Computed values

Formula, Case, Functional, Remark, ¹¹⁵In Fermi contact hyperfine coupling [MHz], Principal ¹¹⁵In hyperfine coupling constant of least magnitude [MHz], ¹¹⁵In HFCC (intermediate-magnitude principal component) [MHz], ¹¹⁵In hyperfine coupling tensor principal component (largest in magnitude) [MHz]
"a-InGaZnO4 (low density, 5.53 g/cc)", "In atom (neighbours O at 2.12, 2.16, 2.18, 2.22 and 2.33 Å; nearest metal Ga at 2.97 Å; 5.89 Å from the defect) at an O vacancy (charge +1; the missing O was bonded to 1 Ga and 2 Zn; nearest metals Ga at 1.8 Å, Zn at 1.9 Å, Zn at 2.2 Å, Zn at 3.2 Å and Zn at 3.5 Å)", LAK on r²SCAN geometries, not checked against measurements; a learned potential made the glass; the isotropic part lacks core polarization; this form is never the stable one in HSE06, 600, 566, 567, 666